Calculated properties

compound; functional; remark; separation between the H atom and its closest neighbour, Te, for q = -1 [Å]; h_H above the outer atomic plane (q = -1) [Å]; Bader net charge on hydrogen in charge state -1 [e]; separation between the Cr atom and its closest neighbour, Te, for q = -2 [Å]; Bader net charge on chromium in charge state -2 [e]; separation between the H atom and its closest neighbour, Te, for q = -2 [Å]
complex of Cr_Mo and a nearby H adatom in unsupported monolayer 2H-MoTe2; DFT-HSE06; "the same atoms are lower as another defect; such sites, shapes and spins missed their lab check"; 1.70; 1.32; -0.25; 2.62; 0.87; 1.70